{"compound": "Pt₃PdCoNiSi₆", "space_group": "Pm, No. 6", "method": "HISS", "calculated energy band gap [eV]": 0.00}
{"compound": "Zr2TaMoC4", "space_group": "R3m", "method": "hybrid DFT (HSE06)", "calculated energy band gap [eV]": 0.00}
{"compound": "GaSF", "space_group": "P3m1", "method": "PBEsol+D3(BJ)", "calculated energy band gap [eV]": 3.10}
{"compound": "BaSbH", "space_group": "P1, No. 1", "method": "SOGGA", "calculated energy band gap [eV]": 0.25}
{"compound": "BaAu5", "space_group": "P6/mmm", "system": "(10-10) surface, 12.0 Å film", "method": "DFT (r2SCAN)", "calculated energy band gap [eV]": 0.00, "experiment": "bulk BaAu5 (P6/mmm): band gap 0 eV (a metal, no gap)"}
{"compound": "Ag-Al compound Ag₆Al", "space_group": "R3̄, No. 148", "system": "(0001) facet, 4.7 Å thick film", "method": "HISS", "calculated energy band gap [eV]": 0.00}
{"compound": "Ta-Nb-Ir compound Ta₄NbIr₅", "space_group": "P4/mmm, No. 123", "method": "hybrid DFT (HSE06)", "calculated energy band gap [eV]": 0.00}
{"compound": "Zr2TaRh", "space_group": "P4/mmm", "method": "hybrid DFT (HSE06)", "calculated energy band gap [eV]": 0.00}
{"compound": "ScZr3Cu4", "space_group": "P4/mmm", "method": "r2SCAN+SOC", "calculated energy band gap [eV]": 0.00}
{"compound": "HfZr₂S₃Se₃", "space_group": "R3, No. 146", "system": "sheet, layer count 1", "method": "r2SCAN+rVV10", "calculated energy band gap [eV]": 1.07}
{"compound": "W-Co compound WCo₅", "space_group": "P6̄2m, No. 189", "method": "hybrid DFT (HSE06)", "calculated energy band gap [eV]": 0.00}
{"compound": "MgCdSeTe", "space_group": "Cc", "system": "(010) surface, 4.4 Å film", "method": "hybrid DFT (HSE06)", "calculated energy band gap [eV]": 3.33}